| crystal | case | functional | remark | Arrhenius activation energy for desorption of the gaseous product at 250 °C [eV] | 250 °C desorption rate constant of the gaseous product, as log10(k/s⁻¹) |
|---|---|---|---|---|---|
| a-Al2O3 with an OH site density of 7.2 sites/nm² | reaction [C2H3O2]* + Ru(tmm)(CO)3 → [C2H3O2]Ru(tmm)(CO)2* + CO (Ru(tmm)(CO)3 = tricarbonyl(trimethylenemethane)ruthenium) at a full inhibitor layer of acetic acid (bound by AcOH + OH* → C2H3O2* + H2O; 5.4 per nm²), less one molecule per cell,, 10 Pa gas pressure, 1.11 nm² cell | transition-state theory on HSE06-D3(BJ)//r2SCAN+rVV10 | not checked against measurements; one patch of a glass that a learned potential made; the reference layer relaxed to a lower form; the slab has a lower form; with estimated vibrations | 0.29 | 12.3 |